r2SCAN+rVV10 gives CuBe2GaTe4 (I-42m, #121) a dE_g/dP of -18.9 meV/GPa, a calculated V(dE_g/dV) of 1.13 eV and a bulk modulus B of 59.7 GPa.

DFT (r2SCAN) gives MnFe (P4/nmm) an intraband plasma frequency of 2.70 eV, a root mean square (RMS) electron velocity on the Fermi surface of 2.53 ×10⁵ m/s, an electrical resistivity times electron MFP of 18.6 ×10⁻¹⁶ Ω m², a minimum plasma energy ħω_p of 2.59 eV, a ħω_p (max) of 2.91 eV and a figure of merit ρλ along the optimal transport axis of 16.7 ×10⁻¹⁶ Ω m².

DFT (r2SCAN) gives PdIn4 (P4/mmm, #123) an atomic volume of 25 Å³/atom.

hybrid DFT (HSE06) gives Bi4CrS7 (C2/m, #12) a calculated smallest direct gap of 0.76 eV.

DFT (r2SCAN) predicts that Zr5Pb3S (P63/mcm, #193) has a S 3p orbital occupancy per atom of 4.5 and an occupied S 3p band center relative to the Fermi level of -5.76 eV.

r2SCAN+rVV10 predicts that InSnBr2Cl (Imm2, #44) has an atomic volume of 29 Å³/atom.

DFT (r2SCAN) predicts that Mg8Pd2Pt (C2/m, #12) has a ρ × λ (worst axis) of 16.7 ×10⁻¹⁶ Ω m².

DFT (r2SCAN) predicts that ZrPt4 (Imma, #74) has an average interband dielectric loss factor ε″ over the 800–2500 nm band of 41.